DFT results

Calculations on the aqueous cleavage of the Si-O bond of Si(OSiH3)2(OH)-OSiH3 (a cluster model of SiO2) by acid hydrolysis with H3O⁺ (3 further explicit waters, etchant at 1 mol/L, associative path) with r2SCAN-D4/SMD//B3LYP-D4 (remark: this method missed its lab check; a structure keeps a stray imaginary mode; probably too high, as the hydronium must stay beside the bond) yield a Gibbs free energy change from the separated reactants to the second intermediate, an adduct, at 25 °C of 82.4 kJ/mol.